We ran PET-OMat-S (machine-learned potential) on orthorhombic S (space group No. 55) (P = 4.5 GPa) and found that its enthalpy relative to the P3221 structure is 224.4 meV/atom.